Simulation summary

| Compound | Space group | System | Functional | Remark | Surface formation energy [J/m2] |
|---|---|---|---|---|---|
| BaMg2AgZn(100) | I4mm | film 6.8 angstroms in thickness | HSE | doubtful: it includes the strain energy of another functional's geometry | 0.63 |
| PbO2 (plumbic oxide) | Pnnm | (001) facet, film 8.5 angstroms in thickness | rev-vdW-DF2 | doubtful: it includes the strain energy of another functional's geometry | 1.47 |